Within DFT (r2SCAN), B3 magnesium sulphide is found to have a density of 2.072 g/cm³, a mean distance to the nearest neighbour of 2.448 Å, a lattice constant a of 5.653 Å and a mean distance from S to its 4 nearest neighbours of 2.448 Å. Measurements on it find a = 5.62 Å (zincblende). Measurements on MgS (Fm-3m) find a density of 2.68 g/cm³ (pycnometry).
Within r2SCAN+D3(BJ), SnInTe3 (space group P-31m, #162) is found to have a density of 5.928 g/cm³, a mean distance to the nearest neighbour of 2.804 Å, a lattice constant a of 7.330 Å, a lattice constant c of 7.421 Å and a mean distance from Sn to its 4 nearest neighbours of 2.748 Å.
LaMnFeGe2 (space group I-4m2) was studied in DFT (r2SCAN), where its density equals 6.863 g/cm³, its mean distance to the nearest neighbour equals 2.668 Å, its lattice constant a equals 4.164 Å, its lattice constant c equals 11.02 Å and its mean distance from the Ge site to its 4 nearest neighbours equals 2.528 Å.
Zn4Rh2ScLa5 (space group I4mm, #107) was studied in DFT (r2SCAN), where its density equals 6.947 g/cm³, its mean distance to the nearest neighbour equals 3.068 Å, its lattice constant a equals 5.125 Å, its lattice constant c equals 21.97 Å, its mean distance from Sc to its 8 nearest neighbours equals 3.017 Å and its mean distance from La to its 8 nearest neighbours equals 3.179 Å.
MoTiSi2 (space group C2/m, #12) was studied in DFT (r2SCAN), where its density equals 5.785 g/cm³, its mean distance to the nearest neighbour equals 2.536 Å, its lattice constant a equals 5.580 Å, its lattice constant b equals 7.384 Å, its lattice constant c equals 2.876 Å and its β of the conventional cell equals 104.3 °.
Within DFT (r2SCAN), Fe2P-type NiCoP is found to have a density of 7.803 g/cm³, a mean distance to the nearest neighbour of 2.200 Å, a lattice constant a of 5.768 Å, a lattice constant c of 3.293 Å and a mean distance from the Co site to its 11 nearest neighbours of 2.498 Å.
Within DFT (r2SCAN), SrBa2NSb (space group P4/mmm, #123) is found to have a density of 5.216 g/cm³, a mean distance to the nearest neighbour of 2.909 Å, a lattice constant a of 5.497 Å, a lattice constant c of 5.247 Å and a mean distance from the Sb site to its 12 nearest neighbours of 3.829 Å.
Within hybrid DFT (HSE06), MgCd2Zn3Se6 (space group Cm) is found to have a density of 4.974 g/cm³, a mean distance to the nearest neighbour of 2.508 Å, a lattice constant a of 13.88 Å, a lattice constant b of 4.160 Å, a lattice constant c of 11.77 Å and a β of the conventional cell of 115.5 °.
Y2LuGaN (space group P4/mmm) was studied in DFT (r2SCAN), where its density equals 7.041 g/cm³, its mean distance to the nearest neighbour equals 2.526 Å, its lattice constant a equals 4.730 Å, its lattice constant c equals 4.602 Å and its mean distance from the Lu site to its 2 nearest neighbours equals 2.301 Å.
IrNbZr2 (space group Ama2, #40) was studied in DFT (r2SCAN), where its density equals 10.35 g/cm³, its mean distance to the nearest neighbour equals 2.708 Å, its lattice constant a equals 5.368 Å, its lattice constant b equals 7.459 Å, its lattice constant c equals 7.494 Å and its mean distance from the Zr site to its 14 nearest neighbours equals 3.090 Å.
Within DFT (r2SCAN), Pt2Hf (space group I4/mmm, #139) is found to have a density of 18.34 g/cm³, a mean distance to the nearest neighbour of 2.788 Å, a lattice constant a of 3.439 Å, a lattice constant c of 8.710 Å and a mean distance from the Hf site to its 12 nearest neighbours of 2.935 Å.
InRh2Ta (space group Fm-3m, #225) was studied in DFT (PBEsol), where its density equals 13.08 g/cm³, its mean distance to the nearest neighbour equals 2.745 Å, its lattice constant a equals 6.338 Å and its mean distance from the Rh site to its 8 nearest neighbours equals 2.745 Å.